{"formula": "Ti2CGe MAX phase", "sg": "P6_3/mmc", "xc": "PET-OMat-S (machine-learned potential)", "formation energy [eV/atom]": -0.84}
{"formula": "TaSiC2", "sg": "P3m1", "case": "ordered P3m1 structure with 38% unlike-atom pairs", "xc": "PET-OMat-S (machine-learned potential)", "formation energy [eV/atom]": 0.04}
{"formula": "IrNiAs (iridium nickel arsenide)", "sg": "P4/nmm", "xc": "PBEsol", "formation energy [eV/atom]": -0.12}
{"formula": "ordered Hf0.75Zr0.25O2", "sg": "Pmm2", "xc": "PBE", "remark": "doubtful: it includes the strain energy of another functional's geometry", "formation energy [eV/atom]": -3.49}
{"formula": "Pb3BPO3", "sg": "P6_3/mmc", "xc": "PBE", "formation energy [eV/atom]": -1.10}
{"formula": "AgPO3", "sg": "R3m", "xc": "LDA", "remark": "doubtful: it includes the strain energy of another functional's geometry", "formation energy [eV/atom]": -1.39}
{"formula": "Pd2GeIn", "sg": "C222", "xc": "SevenNet-l3i5 (machine-learned potential)", "formation energy [eV/atom]": -0.24}
{"formula": "intermetallic Ag2PdSn", "sg": "P4/nmm", "xc": "PBEsol", "formation energy [eV/atom]": -0.21}